Simulation summary

ωB97X-D3(BJ) gives the initial complex formed between WBr5 and HCOOH in the gas phase before protolytic cleavage to W(HCOO)Br4 and HBr (2S+1 = 2) a molar entropy at 298 K and 1 bar referenced to the isolated reactants of -169.3 J/(mol K), a Hirshfeld partial charge summed over the first reactant's atoms of -0.16 e and a sum of atomic spin populations over the first reactant of 0.97.

ωB97X-D3(BJ) predicts that the product complex of the gas-phase abstraction Ni(tmeda)Cl2 + OH → Ni(CH3N(CH2)CH2CH2N(CH3)CH3)Cl2 + H2O (doublet; tmeda: tetramethylethylenediamine) (remark: spin-contaminated) has a molar entropy at 298 K and 1 bar referenced to the isolated reactants of -151.2 J/(mol K), a length of the additional Ni-O bond between the two reactants of 2.27 Å, a Mayer bond order of the extra nickel–oxygen bond connecting the two reactant fragments of 0.31, a Hirshfeld partial charge summed over the first reactant's atoms of 0.10 e and a sum of atomic spin populations over the first reactant of 0.96.

ωB97X-D3(BJ) gives the product-side complex on the gas-phase ligand-exchange pathway from WH3Cl3 + AlH3 to WH4Cl2 + AlH2Cl (multiplicity: singlet) a molar entropy at 298 K and 1 bar referenced to the isolated reactants of -150.7 J/(mol K), a length of the additional W-Al bond between the two reactants of 2.67 Å, a Mayer bond order of the extra tungsten–aluminum bond connecting the two reactant fragments of 0.52, a length of the additional W-H bond between the two reactants of 1.77 Å, a Mayer bond order of the extra tungsten–hydrogen bond connecting the two reactant fragments of 0.58 and a d(H–Al) of the shorter extra bond linking the two reactants of 1.78 Å.

ωB97X-D3(BJ) predicts that the reactant complex of the gas-phase reaction Hf(CH3O)(MeCp)2(CH3) + HOSiH2OSiH2OH → Hf(OSiH2OSiH2OH)(CH3O)(MeCp)(CH3) + MeCpH (singlet; path: direct proton transfer from the second OH; second reactant: a molecular model of a pair of neighbouring silanols; surface modeled: silica; MeCpH: 1-methylcyclopentadiene) has a molar entropy at 298 K and 1 bar referenced to the isolated reactants of -214.5 J/(mol K) and a Hirshfeld partial charge summed over the first reactant's atoms of 0.19 e.

ωB97X-D3(BJ) gives the product complex of the gas-phase protolysis Ir(EtCp)(CO)2 + HI → IrI(CO)2 + EtCpH (singlet; EtCpH: 1-ethylcyclopentadiene) a molar entropy at 298 K and 1 bar referenced to the isolated reactants of -163.1 J/(mol K) and a Hirshfeld partial charge summed over the first reactant's atoms of 0.23 e.

ωB97X-D3(BJ) predicts that the initial complex formed between NiCl2 and HBr in the gas phase before protolytic cleavage to NiBrCl and HCl (multiplicity = 3) has a molar entropy at 298 K and 1 bar referenced to the isolated reactants of -104.0 J/(mol K), a Hirshfeld partial charge summed over the first reactant's atoms of -0.25 e and a sum of atomic spin populations over the first reactant of 1.93.

ωB97X-D3(BJ) gives the initial complex formed between Sn(OH)Cl and H2O in the gas phase before protolytic cleavage to Sn(OH)2 and HCl (multiplicity: singlet) a molar entropy at 298 K and 1 bar referenced to the isolated reactants of -130.4 J/(mol K) and a Hirshfeld partial charge summed over the first reactant's atoms of -0.15 e.

ωB97X-D3(BJ) gives the reactant complex of the protolysis reaction MoO2I2 + (CH3)2NNH2 → MoO2(CH3N(CH3)NH)I + HI in the gas phase (multiplicity: singlet) a molar entropy at 298 K and 1 bar referenced to the isolated reactants of -189.8 J/(mol K) and a Hirshfeld partial charge summed over the first reactant's atoms of -0.23 e.